{"compound": "α-cristobalite SiO2(101) with 4.9 single silanols per nm²", "system": "band of the O-H stretch of weakly hydrogen-bonded OH bonded to Si (one mode per cell) at the reacting site after the step O-HfCl3* + N2H4 → O-HfCl2(NHNH2)* + HCl (earlier: HfCl4 binds at O-H and loses Cl as HCl), 1.6 nm² cell", "method": "rev-vdW-DF2", "remark": "the product may have lower forms", "bond length averaged over the stretching bonds [Å]": 0.976}
{"compound": "Si(001)-(2×1) surface covered with adsorbed hydrogen", "system": "band of the Si-H stretch of SiH2 bonded to two Si (4 modes per cell) at the reacting site before the step H* + H* → H2(g) (with both atoms from the first of two neighbouring top atoms that aren't dimerised (SiH-H and SiH-H); each site atom also has an outer H), cell covering 2.4 square nanometres", "method": "r²SCAN+rVV10", "bond length averaged over the stretching bonds [Å]": 1.490, "axial component of the bond's Cartesian interatomic force constant [eV/Å²]": 16.1}